compound & system & method & remark & ΔBE(Ga 2p) relative to the Ga mean in the defect-free film [eV] \\
\hline
amorphous InGaZnO₄ generated with a cooling rate of 3 K/ps & Ga atom (with a share of the trapped electrons; neighbours O at 1.87, 1.87 and 1.98 Å; nearest metal In at 2.60 Å; 1.51 Å from the defect) at an O vacancy holding one H (charge -1; as H on metal; the missing O was bonded to 2 In and 1 Ga; nearest metals Ga at 1.5 Å, In at 1.8 Å, In at 2.3 Å, Zn at 3.1 Å and Zn at 3.2 Å) & LAK ΔSCF on r2SCAN geometries & not checked against measurements; a learned potential made the glass; it may ionize in a larger cell; metals trap two of the electrons, and in HSE06 such forms are almost never as stable as charge +1; without the cell's charged background, about 0.2 eV higher per unit of positive charge & -0.59 \\